We ran DFT-r2SCAN on manganese at the Σ11 (113)[1-10] symmetric tilt boundary of body-centered cubic Mo (substituting for Mo 1.5 Å from the boundary plane, one solute atom per 0.99 nm²) (remark: this method missed its lab check) and found that its solute segregation energy, referenced to a substitutional site in bulk Mo (negative values favour segregation) is -0.28 eV.